Calculated properties

Task: estimate the r2SCAN result for a Si substitutional on Sb in GeSb₂Te₄ (GST-124) in R3̄m (1 in 8) (remark: doubtful: it includes the strain energy of another functional's geometry).
Answer: substitution energy 0.40 eV

Q: What does PBE give for Se substituting for N in ScAlN2 in R-3m (1 in 14)?
A: The substitution energy is 3.91 eV.

Task: estimate the LDA result for Al substituting for Zn in InGaZnO4 in R3m (1 in 7) (remark: doubtful: it includes the strain energy of another functional's geometry).
Answer: substitution energy -3.30 eV

Q: What does PBEsol give for a Pb substitutional on Al (site 1 of 3) in Al₃Ga₂InN₆ in P3m1 (1 in 9)?
A: The substitution energy is 5.63 eV.